Simulation summary

Calculations on Ca2ScRh5B2 in P4/mbm with r2SCAN meta-GGA yield a NN Rh–B separation of 2.19 Å, a NN Sc–Rh separation of 2.78 Å and a NN Ca–B separation of 2.80 Å.

Calculations on LaMgGaGe2 in No. 156 with r2SCAN meta-GGA yield a NN Ga–Ge separation of 2.62 Å, a NN Mg–Ge separation of 2.64 Å and a NN La–Ge separation of 3.09 Å.

With r2SCAN meta-GGA, we obtain for Ti3BBi in No. 194 a NN Ti–B separation of 2.17 Å and a NN Ti–Bi separation of 3.04 Å.

Calculations on C5H4BrCl2CuN in C2/c with r2SCAN+rVV10 yield a NN H–C separation of 1.08 Å, a NN N–C separation of 1.33 Å, a NN C–Br separation of 1.89 Å, a NN N–Cu separation of 2.00 Å and a NN Cu–Cl separation of 2.27 Å.

Calculations on K2MgPuS4 in No. 10 with r2SCAN meta-GGA yield a NN Pu–S separation of 2.66 Å, a NN Mg–S separation of 2.67 Å and a NN K–S separation of 3.17 Å.

Calculations on ZrTi2Rh2In3 in No. 38 with r2SCAN meta-GGA yield a NN Ti–Rh separation of 2.67 Å, a NN Zr–Rh separation of 2.75 Å and a NN Rh–In separation of 2.79 Å.

With r2SCAN+rVV10, we obtain for La4As3P in Cmmm a NN La–P separation of 3.05 Å and a NN La–As separation of 3.07 Å.

Calculations on Fe2InBr8 in No. 8 with r2SCAN+U+rVV10 yield a NN Fe–Br separation of 2.29 Å and a NN In–Br separation of 2.62 Å.

With r2SCAN meta-GGA, we obtain for Ti3RhC in Imma a NN Ti–C separation of 2.11 Å and a NN Ti–Rh separation of 2.44 Å.

Calculations on Sr2Cu3Zn in No. 69 with r2SCAN meta-GGA yield a d_NN(Cu–Cu) of 2.44 Å, a NN Cu–Zn separation of 2.49 Å, a NN Sr–Cu separation of 3.25 Å and a NN Sr–Zn separation of 3.29 Å.

Calculations on TaFeB in Pmma with r2SCAN meta-GGA yield a d_NN(B–B) of 1.88 Å, a NN Fe–B separation of 2.15 Å and a NN Ta–B separation of 2.39 Å.

Calculations on K2Sc2SnO6 in No. 12 with r2SCAN meta-GGA yield a NN Sn–O separation of 2.08 Å, a NN Sc–O separation of 2.12 Å and a NN K–O separation of 2.75 Å.

With r2SCAN+rVV10, we obtain for Sn3TeSe3 in No. 11 a NN Sn–Se separation of 2.72 Å and a NN Sn–Te separation of 2.99 Å.

Calculations on MgMn3Fe3P4 in No. 187 with r2SCAN meta-GGA yield a NN Mn–P separation of 2.30 Å, a NN Fe–P separation of 2.40 Å and a NN Mg–P separation of 2.73 Å.

With r2SCAN+rVV10, we obtain for Tl2CeAcSe4 in No. 10 a NN Ce–Se separation of 3.00 Å, a NN Ac–Se separation of 3.09 Å and a NN Tl–Se separation of 3.30 Å.

Calculations on Na4La3NpTe8 in R-3m with r2SCAN+rVV10 yield a NN Np–Te separation of 3.18 Å, a NN La–Te separation of 3.22 Å and a NN Na–Te separation of 3.25 Å.